Calculated properties

rev-vdW-DF2 gives Cu(CF3C(O)CC(CF3)O)(cod) adsorbed on Cu(111) (cod: 1,5-cyclooctadiene) (remark: some starts fell apart, so it may be short-lived) a shortest Cu-Cu bond length at the adsorbate/surface interface of 2.47 Å, a shortest C-Cu distance (adsorbate C, surface Cu) of 2.05 Å, a shortest O-Cu distance (adsorbate O, surface Cu) of 1.96 Å, a longest Cu-C bond length in the adsorbate of 2.33 Å, a largest C-C bond length inside the adsorbate of 1.56 Å and a d_Cu–O of the adsorbed species of 2.20 Å.

rev-vdW-DF2 predicts that Cu(hfac)2 adsorbed on Al-terminated θ-CuAl2(001) precovered with 1.6 CH3CH(CH2)CH3 per nm² (1.83 nm² cell, hfac: hexafluoroacetylacetonate) (remark: the surface itself rearranges; an adsorbed state may be short-lived; it may split as it lands; the layer has a lower arrangement that the search missed) has a shortest Cu-Cu bond length at the adsorbate/surface interface of 2.39 Å, a shortest Cu-Al distance (adsorbate Cu, surface Al) of 2.56 Å, a shortest O-Al distance (adsorbate O, surface Al) of 1.76 Å, a shortest C-Al distance (adsorbate C, surface Al) of 2.09 Å, a shortest F-Al distance (adsorbate F, surface Al) of 2.32 Å and a longest Cu-O bond length in the adsorbate of 2.20 Å.